Computed values

triclinic HfTaTiRuO8 in #2 | DFT-PBEsol (remark: doubtful: the cell and its end members may not have kept one structure) | energy of mixing from HfTaTi2O8 and HfTaRu2O8 in the C2/m structure: -14.59 meV/atom